Simulation summary

When Ir<sub>5</sub>Pt(1 0 0) surface in Cmmm (3.8 Å thick layer) is calculated with vdW-DF-cx, the density of states N(E) averaged over approximately E<sub>F</sub> ± 0.2 eV is 1.830 states/eV per atom.